Formula & Case & Functional & Remark & Result \\
\hline
indium zinc oxide (amorphous, 5 In per 1 Zn) & O vacancy holding two H (charge +1; as two H on metals; the missing O was bonded to 4 In and 1 Zn; nearest metals Zn at 1.9 Å, In at 2.4 Å, In at 2.6 Å, In at 2.8 Å and In at 2.8 Å) & DFT-HSE06 & not checked against measurements; a learned potential made the glass; the structure isn't a minimum in HSE06 & energy relative to the average of the two neighboring charge states (positive if this form is never stable) 2.23 eV \\
gas-phase dissociation GeH2Et → GeH2 + C2H5 & - & r2SCAN-D4//ωB97X-D3(BJ) & not checked against measurements & 0 K bond dissociation energy 2.01 eV \\
gallium zinc oxide (amorphous, 1 Ga per 1 Zn) & O atom (bonded to 2 Ga and 1 Zn at 1.79 to 2.37 Å), quenched structure 1, no defects & HSE06 on r2SCAN geometries & such values missed their lab check; a learned potential made the glass & C_Q (e²qQ/h) of ¹⁷O 4.25 MHz \\
adsorbed cyclo[CH(SiI₃)CHCHCHCH] on the Si-terminated Mo₃Si(110) surface & - & r2SCAN+rVV10//rev-vdW-DF2 & the same calculation in rev-vdW-DF2 missed its lab check & energy of adsorption (negative = exothermic) -2.31 eV; E_f (vs. HI(g), SiH₄(g), CH₄(g), H₂(g)) 2.18 eV \\